Compound, Space group, System, Method, Remark, Result
Ba2CoOsO6, Fm-3m, -, PBEsol, not the ground state, longitudinal speed of sound in a polycrystal 5.308 km/s; transverse speed of sound in a polycrystal 2.680 km/s; elastic Debye temperature 384.2 K
In4Sb2Se9, Cm, -, MS-PBEl, doubtful: it includes the strain energy of another functional's geometry, energy of formation -0.37 eV per atom
ordered Ga0.2Al0.8P0.8As0.2, R3m, -, LDA, -, hole mass (harmonic mean over directions) 0.324 m_e
LaAu2SbAs, P4/nmm, in the unit cell of LaPd2SbAs, HSE12s, -, calculated band gap 0.00 eV
TiMn2Pt, P4/mmm, ↑↓↑↓ spin order, LDA, -, net moment 0.00 μB per atom
Hf3IrPdIn3, P-6, in the unit cell of Ti3IrPdIn3, MS-B86bl, -, density of states within about 0.2 eV of the Fermi level 0.469 states/eV per atom
BiPSe3, P21/m, -, r²SCAN, -, hole mass (harmonic mean over directions) 0.269 m_e
HfFeRhIn, F-43m, -, r²SCAN, -, density of states within about 0.4 eV of the Fermi level 0.357 states/eV per atom